DFT results

| formula | symmetry | system | functional | remark | top optical phonon [cm-1] |
|---|---|---|---|---|---|
| Ir2PtNi | I-4m2 | +1.5% biaxial strain in the (001) plane | HSEsol | without LO-TO splitting | 239 |